Calculated properties

SrZn2Cl4F2 (C2/m)
functional: DFT (PBEsol)
remark: doubtful: the cell and its end members may not have kept one structure
SrZn2F6–SrZn2Cl6 mixing energy (C2/m endmembers as reference): 49.92 meV/atom

SrZn2Cl5F (Cm)
functional: AM05
remark: doubtful: it includes the strain energy of another functional's geometry
SrZn2F6–SrZn2Cl6 mixing energy (C2/m endmembers as reference): 36.48 meV/atom